Simulation summary

r²SCAN+U predicts that Cu$_2$SnO$_4$ (I4$_1$/amd) has a crystal density of 6.23 g/cm^3 and a ΔE vs. competing phases of 144 meV atom⁻¹. r²SCAN gives U$_3$N$_5$ (P2$_1$/c) a crystal density of 11.36 g/cm^3, a ΔE vs. competing phases of -2 meV atom⁻¹ and a cohesive energy of the solid of 6.71 eV atom⁻¹.